Simulation summary

[r²SCAN+rVV10] rhombohedral La5BiSb4 (space group R-3m): imaginary part of the dielectric constant due to interband transitions at 3 eV = 11, imaginary part of the dielectric constant due to interband transitions at 5 eV = 10
[r²SCAN] tetragonal BaAu2Si2 (space group P4/nmm): imaginary part of the dielectric constant due to interband transitions at 0.5 eV = 59, imaginary part of the dielectric constant due to interband transitions at 0.75 eV = 28, imaginary part of the dielectric constant due to interband transitions at 1 eV = 20, imaginary part of the dielectric constant due to interband transitions at 1.25 eV = 18, imaginary part of the dielectric constant due to interband transitions at 1.5 eV = 17, imaginary part of the dielectric constant due to interband transitions at 2 eV = 13
[r²SCAN] orthorhombic Ni5PtAl6 (space group Cmmm): imaginary part of the dielectric constant due to interband transitions at 0.5 eV = 41, imaginary part of the dielectric constant due to interband transitions at 0.75 eV = 10, imaginary part of the dielectric constant due to interband transitions at 1 eV = 4.4, imaginary part of the dielectric constant due to interband transitions at 1.25 eV = 4.5, imaginary part of the dielectric constant due to interband transitions at 1.5 eV = 4.7, imaginary part of the dielectric constant due to interband transitions at 2 eV = 7.2
[r²SCAN] orthorhombic CaPdPb (space group Pnma): imaginary part of the dielectric constant due to interband transitions at 3 eV = 8.9, imaginary part of the dielectric constant due to interband transitions at 5 eV = 6.0
[r²SCAN] orthorhombic RhPd5Sn2 (space group Pbam): imaginary part of the dielectric constant due to interband transitions at 0.5 eV = 34, imaginary part of the dielectric constant due to interband transitions at 0.75 eV = 39, imaginary part of the dielectric constant due to interband transitions at 1 eV = 39, imaginary part of the dielectric constant due to interband transitions at 1.25 eV = 50, imaginary part of the dielectric constant due to interband transitions at 1.5 eV = 53, imaginary part of the dielectric constant due to interband transitions at 2 eV = 28
[r²SCAN] cubic Ti3SiN4 (space group Pm-3m): imaginary part of the dielectric constant due to interband transitions at 3 eV = 5.3, imaginary part of the dielectric constant due to interband transitions at 5 eV = 9.0
[r²SCAN] trigonal BaZnAsO (space group P-3m1): imaginary part of the dielectric constant due to interband transitions at 0.5 eV = 0.26, imaginary part of the dielectric constant due to interband transitions at 0.75 eV = 0.18, imaginary part of the dielectric constant due to interband transitions at 1 eV = 0.21, imaginary part of the dielectric constant due to interband transitions at 1.25 eV = 0.19, imaginary part of the dielectric constant due to interband transitions at 1.5 eV = 1.0, imaginary part of the dielectric constant due to interband transitions at 2 eV = 3.0
[r²SCAN] rhombohedral Mg4PtZn2 (space group R-3m): imaginary part of the dielectric constant due to interband transitions at 0.5 eV = 51, imaginary part of the dielectric constant due to interband transitions at 0.75 eV = 44, imaginary part of the dielectric constant due to interband transitions at 1 eV = 38, imaginary part of the dielectric constant due to interband transitions at 1.25 eV = 41, imaginary part of the dielectric constant due to interband transitions at 1.5 eV = 35, imaginary part of the dielectric constant due to interband transitions at 2 eV = 23
[r²SCAN] hexagonal Mo2P3 (space group P-6m2): imaginary part of the dielectric constant due to interband transitions at 3 eV = 14, imaginary part of the dielectric constant due to interband transitions at 5 eV = 18
[r²SCAN] hexagonal CaPd3Ga2 (space group P6/mmm): imaginary part of the dielectric constant due to interband transitions at 0.5 eV = 40, imaginary part of the dielectric constant due to interband transitions at 0.75 eV = 35, imaginary part of the dielectric constant due to interband transitions at 1 eV = 34, imaginary part of the dielectric constant due to interband transitions at 1.25 eV = 39, imaginary part of the dielectric constant due to interband transitions at 1.5 eV = 20, imaginary part of the dielectric constant due to interband transitions at 2 eV = 14
[r²SCAN] monoclinic Mg6AuZn5 (space group P2/m): imaginary part of the dielectric constant due to interband transitions at 0.5 eV = 75, imaginary part of the dielectric constant due to interband transitions at 0.75 eV = 69, imaginary part of the dielectric constant due to interband transitions at 1 eV = 81, imaginary part of the dielectric constant due to interband transitions at 1.25 eV = 48, imaginary part of the dielectric constant due to interband transitions at 1.5 eV = 24, imaginary part of the dielectric constant due to interband transitions at 2 eV = 8.3
[r²SCAN] orthorhombic ScHf3 (space group Pmmn): imaginary part of the dielectric constant due to interband transitions at 3 eV = 19, imaginary part of the dielectric constant due to interband transitions at 5 eV = 6.0